Calculated properties

At the PET-OMAD-S+D3(BJ) (machine-learned potential) level, SbAs$_3$Se$_6$ in #11 (-0.8% uniaxial strain along [100]) shows a volume of 22.6 Å³ per atom.
According to GGA-PBEsol, Cd$_2$Zn$_3$Se$_3$Te$_2$ in #160 (at 1.5 GPa) has a volume of 26.2 Å³ per atom.
At the GGA-PBEsol level, MoPt$_3$ in #166 shows a volume of 15.0 Å³ per atom.
At the r²SCAN level, Sc3As2Te in P63/mmc shows a volume of 22.1 Å³ per atom.